Within LDA, monoclinic CoC2N2S2 in C2/m is found to have a magnetic moment per atom of 0.14 μ_B/atom.
cubic MnTiF6 in Fm-3m (+1% uniaxial strain along [111]) was studied in HSE06, where its magnetic moment per atom equals 0.62 μ_B/atom.
Within TM, monoclinic La2CrMoO8 in C2 is found to have a magnetic moment per atom of 0.17 μ_B/atom.
WCrO4 in Immm was studied in PBEsol, where its magnetic moment per atom equals 0.00 μ_B/atom.
monoclinic CuNiO2 in C2/m (-1% biaxial strain in the (001) plane) was studied in LDA, where its magnetic moment per atom equals 0.24 μ_B/atom.
orthorhombic Ag2CdVS2Te2 in Fmm2 was studied in r2SCAN, where its magnetic moment per atom equals 0.14 μ_B/atom.
Within PBE0, orthorhombic TiVSn2O8 in Immm is found to have a magnetic moment per atom of 0.08 μ_B/atom.
CrAl in Pm-3m was studied in HSE06 (remark: not the ground state), where its magnetic moment per atom equals 1.50 μ_B/atom.
GdIr2Si2 in I4/mmm (+2% biaxial strain in the (001) plane) was studied in HSEsol, where its magnetic moment per atom equals 0.00 μ_B/atom.
hexagonal CeSH in P63/mmc (on the lattice of CeSeH) was studied in PBEsol, where its magnetic moment per atom equals 0.33 μ_B/atom.
trigonal CrCdAlF6 in P312 (on the lattice of CrCdInF6) was studied in r2SCAN+rVV10, where its magnetic moment per atom equals 0.33 μ_B/atom.
tetragonal BaCoNiP2 in I-4m2 was studied in LAK, where its magnetic moment per atom equals 0.36 μ_B/atom.
Within AM05, tetragonal ScMnPt2 in I4/mmm is found to have a magnetic moment per atom of 1.08 μ_B/atom.
tetragonal CoCu5 in P4/mmm was studied in PBEsol, where its magnetic moment per atom equals 0.27 μ_B/atom.
Sr2RuAlO6 in Fm-3m (+1.5% biaxial strain in the (001) plane, other dimensions held) was studied in PBEsol (remark: not the ground state), where its magnetic moment per atom equals 0.26 μ_B/atom.
WRu in Pm-3m was studied in r2SCAN (remark: doubtful), where its magnetic moment per atom equals 0.59 μ_B/atom.